Calculated properties

[r2SCAN on r2SCAN+rVV10 geometries] hydroxylated monoclinic HfO2(-111), with 2.3 terminal OH and 2.3 bridging OH per nm², C atom (in C2H6HfN; bonded to 3 H and N; one of 2 alike) of the adsorbed product of the step O-H* + (O)2Hf(NMe2)2* → (O)3Hf(NMe2)* + HNMe2 (earlier: Hf(NMe2)4 binds at O-H and loses NMe2 as HNMe2, then the grafted group loses NMe2 as HNMe2 to another O-H), coverage 0.76 per nm² (remark: the product may have lower forms): ground-state QTAIM charge of C = 0.42 e, atoms-in-molecules (AIM) charge on C with the core vacancy present and its charge counted = -0.73 e, change in adsorbate Bader electron population from the ground state to the core-hole state (overestimates electron transfer) = 0.16, spread of initial-state C 1s binding-energy shifts over like sites (maximum minus minimum) = 0.21 eV
[r2SCAN with semicore states] amorphous In-Ga-Zn oxide (In:Ga:Zn = 3:1:2), O atom (bonded to 2 In and 1 Ga at 1.90 to 2.20 Å), defect-free, quenched sample 6 (remark: such values missed their lab check; a learned potential made the glass): ¹⁷O quadrupole coupling constant (C_Q) = -4.21 MHz